crystal & space group & case & method & magnetic moment [μB per atom] \\
\hline
MgTaCo2 & Fm-3m & - & HSE & 0.32 \\
V2Pt2Se7Te & P3m1 & spins alternating (10-10) planes & rVV10 & 0.00 \\